Computed values

| Compound | Case | Functional | Remark | Result |
|---|---|---|---|---|
| bare copper(111) | reaction Ru(EtCp)2 → C14H17Ru* + H* (by C-H scission; Ru(EtCp)2 = bis(ethylcyclopentadienyl)ruthenium) at a full inhibitor layer of HCOOH (bound by HCOOH → CHO2* + ½ H2; 6.7 per nm²), less one molecule per cell,, 1.48 nm² cell | optB88-vdW//r2SCAN+rVV10 | not checked against measurements; an unconfirmed saddle | ETS − E(separated reactants) 0.88 eV; activation energy from the adsorbed state 2.03 eV; change in transition-state energy on inhibition, inhibited minus uninhibited, most favourable site on each surface 0.70 eV |
| a-SiO2 (4.1 OH/nm²) | reaction O-H* + HfCl4 → O-HfCl3* + HCl at a full inhibitor layer of pivalic acid (bound by tBuCOOH + OH* → C5H9O2* + H2O; 2.8 per nm²), less one molecule per cell,, 1.45 nm² cell | optB88-vdW//r2SCAN+rVV10 | not checked against measurements; one patch of a glass that a learned potential made; the slab has a lower form | ETS − E(separated reactants) -0.66 eV; activation energy from the adsorbed state 0.58 eV; change in transition-state energy on inhibition, inhibited minus uninhibited, most favourable site on each surface 0.03 eV; reaction energy before product desorption, relative to the separated reactants -1.03 eV; ΔE_rxn (separated reactants → separated products) -0.56 eV |
| amorphous Si3N4, surface groups: 4.3 NH2/nm² + 4.3 NH/nm² | reaction N-H* + Hf(NEtMe)4 → N-Hf(NEtMe)3* + HNEtMe (Hf(NEtMe)4 = tetrakis(ethylmethylamido)hafnium) at a full inhibitor layer of acetic acid (bound by AcOH + NH2* → C2H3O2* + NH3; 4.3 per nm²), 1.16 nm² cell | HSE06-D3(BJ)//r2SCAN+rVV10 | not checked against measurements; its edge-sharing tetrahedra may be unusually reactive; one patch of a glass that a learned potential made; the slab has a lower form | ETS − E(separated reactants) 0.98 eV; change in transition-state energy on inhibition, inhibited minus uninhibited, most favourable site on each surface 1.88 eV; reaction energy before product desorption, relative to the separated reactants 0.58 eV; ΔE_rxn (separated reactants → separated products) -0.34 eV |
| a-HfO2 with 6.7 OH/nm² | reaction O-H* + AlCl3 → O-AlCl2* + HCl (first ligand exchange), 1.19 nm² cell | RPBE//r2SCAN+rVV10 | r2SCAN+rVV10 missed its lab check on barriers; a higher saddle may lie on the way; one patch of a glass that a learned potential made | saddle-point energy relative to the separated reactants -0.42 eV; Ea,rev (from an intermediate) 0.62 eV |
| amorphous phase of Si4O5N2 | reaction Si-O + H2O → Si-OH + H-O of one molecule with one Si-O bond, at one 1.67 Å bond picked for a low product, with the attacked Si bonded to 3 O and 1 N, and the leaving O to 2 Si at an angle of 91° to the bond | r2SCAN on r2SCAN+rVV10 geometries | barely checked against measurements; a learned potential made the glass; probably about 0.2 eV too low, to judge by coupled cluster on molecules; the highest of 3 saddles | barrier height ΔE‡ relative to the infinitely separated molecule and glass 0.67 eV; ΔE‡ relative to the molecule's lowest minimum beside the bond 1.15 eV |
| bare molybdenum(110) | reaction Mo(NtBu)2(NMe2)2 → Mo(NtBu)(NMe2)2* + NtBu* (Mo(NtBu)2(NMe2)2 = bis(tert-butylimido)bis(dimethylamido)molybdenum) at a full inhibitor layer of (dimethylamino)trimethylsilane (bound by SiMe3(NMe2) → SiC5H14N* + ½ H2; 2.0 per nm²), 1.54 nm² cell | r2SCAN+rVV10 | not checked against measurements; from a constrained structure, not a true saddle; its electronic state is in doubt; the inhibitors move aside, over an unknown barrier | ETS − E(separated reactants) 3.28 eV; activation energy from the adsorbed state 4.58 eV; change in transition-state energy on inhibition, inhibited minus uninhibited, most favourable site on each surface 8.11 eV |
| a-SiCN:H with 39 at.% H (modeled as Si36N22C28H54) | reaction Si-N + HCl → Si-Cl + H-N of one molecule with one Si-N bond, at one 1.77 Å bond picked as typical, with the attacked Si bonded to 1 N and 3 C, and the leaving N to 3 Si at angles of 113° and 119° to the bond | r2SCAN+rVV10 | barely checked against measurements; the glass is a bond-switching model; probably about 0.2 eV too low, to judge by coupled cluster on molecules; the highest of 2 saddles | barrier height ΔE‡ relative to the infinitely separated molecule and glass 1.11 eV; ΔE‡ relative to the molecule's lowest minimum beside the bond 1.51 eV |
| bare tungsten(110) | reaction Mo(CO)6 → Mo(CO)5* + CO* at a full inhibitor layer of 1-hexyne (bound by BuCCH → C6H9* + ½ H2; 5.4 per nm²), less one molecule per cell,, 1.48 nm² cell | rev-vdW-DF2//r2SCAN+rVV10 | not checked against measurements; a structure isn't fully relaxed; other bonds change too; the top may be a constrained point on the way into the layer; the true top may be higher | ETS − E(separated reactants) 1.74 eV; change in transition-state energy on inhibition, inhibited minus uninhibited, most favourable site on each surface 6.58 eV |
| α-AlF3 (11-20) surface | ligand transfer F* + TiCl4 → Cl* + TiFCl3, which hands Cl to a top Al atom (originally bonded to 5 F), 1.39 nm² cell | RPBE//r2SCAN+rVV10 | r2SCAN+rVV10 missed its lab check on barriers; a higher saddle may lie on the way; a lower path may exist | transition-state energy vs. reactants at infinite separation 0.52 eV; barrier for the reverse step, starting from the adsorbed products 0.36 eV; overall activation barrier including product desorption (maximum energy increase from any state to a subsequent one) 0.75 eV |
| hydrogenated amorphous Si network (H12Si108) in which 10% of the atoms are H | reaction Si-Si + HF → Si-F + H-Si of one molecule with one Si-Si bond, mean over 2 typical bonds | r2SCAN+rVV10 | barely checked against measurements; a learned potential made the glass; some cells of the glass have a lower form; probably about 0.2 eV too low, to judge by coupled cluster on molecules; many such bonds gave no path | barrier height ΔE‡ relative to the infinitely separated molecule and glass 1.44 eV |
| clean TiN(100) surface | reaction Ru(tmm)(CO)3 → Ru(tmm)(CO)2* + CO* (Ru(tmm)(CO)3 = tricarbonyl(trimethylenemethane)ruthenium) at a full inhibitor layer of butylamine (bound by BuNH2 → C4H10N* + ½ H2; 5.6 per nm²), 1.78 nm² cell | rev-vdW-DF2//r2SCAN+rVV10 | not checked against measurements; from a constrained structure, not a true saddle | ETS − E(separated reactants) 4.03 eV; change in transition-state energy on inhibition, inhibited minus uninhibited, most favourable site on each surface 4.33 eV |
| a-InGaZnO4 (6.9 OH/nm²) | reaction [C4H9S]* + Ru(tmm)(CO)3 → [C4H9S]Ru(tmm)(CO)2* + CO (Ru(tmm)(CO)3 = tricarbonyl(trimethylenemethane)ruthenium) at a full inhibitor layer of butanethiol (bound by BuSH + OH* → C4H9S* + H2O; 5.2 per nm²), 1.16 nm² cell | optB88-vdW//r2SCAN+rVV10 | not checked against measurements; a higher saddle may lie on the way; from a constrained structure, not a true saddle; one patch of a glass that a learned potential made; the slab has a lower form | ETS − E(separated reactants) 2.11 eV; activation energy from the adsorbed state 2.85 eV |